First-principles data

compound & system & method & remark & ¹⁷O C_Q [MHz] & asymmetry parameter η of the electric field gradient tensor \\
\hline
amorphous InGaZnO$_{4}$ cooled from the melt at 3 K/ps & O atom (bonded to 2 In and 2 Zn at 2.00 to 2.24 Å), pristine, quenched model 4 & DFT (r2SCAN) & such values missed their lab check; a learned potential made the glass & -1.97 & 0.81 \\